RPBE molecular dynamics gives one impact of a neutral 25 eV Ar atom on Si(111)-H (one H per top Si atom) with Cl substituted for H at 7.8 nm⁻² (straight down the normal, aimed 1.72 Å off the Cl atom sitting 2.1 Å above the top and 1.72 Å off the Si atom at the top, slab at 0 K) (remark: not checked against measurements; one trajectory, not a mean) a relaxed depth of the Ar that stays below the host's highest atom, negative above it of 1.7 Å, a distance from the Ar that stays to the nearest Si atom (after relaxing) of 2.68 Å, a count of broken slab bonds among the remaining atoms after relaxation of 1 and a post-relaxation number of new bonds between the remaining slab atoms of 0.00.